Simulation summary

| Crystal | System | Functional | Remark | Result |
|---|---|---|---|---|
| beta-nickel monoaluminide | (111) single crystal, in-plane transport perpendicular to [10-1], fully diffuse surface scattering (p = 0) | r²SCAN + a Boltzmann size-effect model | not checked against measurements; its bulk resistivity comes from a calculation that missed its lab check | electrical resistivity at T = 295 K for a square cross-section interconnect line with 5 nm width 20.8 μΩ cm; electrical resistivity at T = 295 K for a square cross-section interconnect line with 10 nm width 13.3 μΩ cm; electrical resistivity at T = 295 K for a square cross-section interconnect line with 20 nm width 9.37 μΩ cm |
| layered hexagonal (held flat) ZnO with Be on 16.7% of the cation sites | stress-free, one quasi-random Zn40Be8O48 cell | r²SCAN+rVV10 | - | V/N_cation 21.24 Å3; unit-cell c/a ratio 1.410 |